formula & space group & theory & result \\
\hline
K3CuZn2F9 & C2/m & r2SCAN+U & average Bader volume of K 17.5 Å³; average Bader volume of Cu 8.5 Å³; average Bader volume of Zn 8.3 Å³; average Bader volume of F 13.4 Å³ \\
Tl₃Y₃TiS₈ & R3̄m & r2SCAN+rVV10 & average Bader volume of Tl 29.8 Å³; average Bader volume of Y 14.3 Å³; average Bader volume of Ti 9.3 Å³; average Bader volume of S 29.7 Å³ \\
CuCd₃Cl₈ & C2/m & r2SCAN+U+rVV10 & average Bader volume of Cu 10.8 Å³; average Bader volume of Cd 15.7 Å³; average Bader volume of Cl 28.1 Å³ \\
Zr8ZnSn2 & C2/m & DFT (r2SCAN) & average Bader volume of Zr 20.1 Å³; average Bader volume of Zn 22.5 Å³; average Bader volume of Sn 29.5 Å³ \\
Ba5Sb5As2 & C2/m & r2SCAN+rVV10 & average Bader volume of Ba 29.5 Å³; average Bader volume of Sb 43.2 Å³; average Bader volume of As 29.9 Å³ \\
La₂MgIn & Pmmm & DFT (r2SCAN) & average Bader volume of La 28.9 Å³; average Bader volume of Mg 27.7 Å³; average Bader volume of In 37.9 Å³ \\
CoCrF₅ & Immm & r2SCAN+U & average Bader volume of Co 10.3 Å³; average Bader volume of Cr 7.3 Å³; average Bader volume of F 14.2 Å³ \\
AcSiS₃ & P2₁/c & r2SCAN+rVV10 & average Bader volume of Ac 24.1 Å³; average Bader volume of Si 8.2 Å³; average Bader volume of S 30.0 Å³ \\